DFT results

- non-crystalline InGaZnO<sub>4</sub>, O atom (bonded to 1 In, 1 Ga and 1 Zn; 3.38 Å from the defect) at interstitial H (charge -1; as a hydroxyl; nearest metals Ga at 2.5 Å, Ga at 2.5 Å, Zn at 2.6 Å, Zn at 3.0 Å and In at 3.3 Å): LAK on r²SCAN geometries (remark: such values missed their lab check; a learned potential made the glass; it may ionize in a larger cell; metals trap two of the electrons, and in HSE06 such forms are almost never as stable as charge +1; includes a lasting rearrangement of the glass) oxygen-17 quadrupolar coupling C_Q 4.82 MHz
- amorphous oxide of In and Zn in the atomic ratio 1:1, O atom (bonded to 2 In and 2 Zn at 1.94 to 2.14 Å), defect-free, quenched sample 1: DFT-r2SCAN (remark: such values missed their lab check; a learned potential made the glass) oxygen-17 quadrupolar coupling C_Q 2.80 MHz, asymmetry parameter η of the electric field gradient tensor 0.42
- amorphous InGaZnO_x (In/Ga/Zn molar ratio 3/1/2), O atom (bonded to 3 In at 2.03 to 2.08 Å), defect-free, quenched sample 3: r²SCAN with semicore states (remark: such values missed their lab check; a learned potential made the glass) oxygen-17 quadrupolar coupling C_Q 4.84 MHz